First-principles data

compound	space group	system	theory	remark	result
Co2HfSi2	I4/mmm, no. 139	substitutional In impurity at the Hf site, 20% In	GGA-PBEsol	-	electronic density of states near the Fermi level (within about 0.4 eV) 0.565 states/eV per atom
mitrofanovite Pt3Te4	-	substitutional Y impurity at the Pt site (next to 6 Te), 1 in 21	v2-sregTM	-	electronic density of states near the Fermi level (within about 0.4 eV) 0.390 states/eV per atom
RbHg2InTe4	I222, no. 23	(0 1 0) facet, 4.4 Å film	rev-vdW-DF2	doubtful: it includes the strain energy of another functional's geometry	surface energy per unit area 0.2 J m⁻²
CdGa2HfO6	P-3m1, no. 164	(10-10) facet, 5.9 Å film	DFT-LDA	-	E_vac − E_VBM 6.2 eV